DFT results

Y6NiZn5 [Cmmm]; DFT-r2SCAN; reflectance (λ = 450 nm) 46 %; reflectance (λ = 550 nm) 48 %; reflectance (λ = 633 nm) 46 %; reflectance (λ = 650 nm) 46 %